second transition state in the aqueous cleavage of the Ge-H bond of Ge(GeH3)3-H (a cluster model of germanium) by OH⁻ with N(CH3)4⁺, 3 further explicit waters, etchant at 1 mol/L, its parts already together, direct path with no adduct; at this point: H transfer; B3LYP-D4/C-PCM; Ge-H bond distance (bond to the leaving group): 3.370 angstrom; imaginary frequency magnitude: 1305 1/cm
transition state in the aqueous cleavage of the Ge-H bond of GeH(SiH3)2-H (a cluster model of SiGe) by NH2O⁻, 3 further explicit waters, etchant at 1 mol/L, direct path with no adduct; at this point: Ge-O forms, Ge-H breaks and 2 H transfers; B3LYP-D4/C-PCM; Ge-H bond distance (bond to the leaving group): 2.241 angstrom; imaginary frequency magnitude: 822 1/cm; length of the partially formed Ge-O bond: 1.918 angstrom; angle between the forming bond and the leaving-group bond: 175 °
transition state in the aqueous oxidation of the Ge-H bond of Ge(GeH3)(SiH3)2-H (a cluster model of SiGe) by H2O2, 3 further explicit waters, etchant at 1 mol/L, one-step oxidation; at this point: Ge-O forms, H-O forms, Ge-H breaks, O-O breaks and H transfer; B3LYP-D4/C-PCM; Ge-H bond distance (bond to the leaving group): 1.671 angstrom; imaginary frequency magnitude: 848 1/cm; length of the partially formed Ge-O bond: 2.955 angstrom; angle between the forming bond and the leaving-group bond: 8 °